DFT results

According to r2SCAN+rVV10, W2Te2SeS (P21/c) has a net moment of 0.00 μB per atom. According to r2SCAN+rVV10, Mg2TlSn2As5 (1-11) (P1) (remark: may be polar) has a surface energy of 0.76 J/m².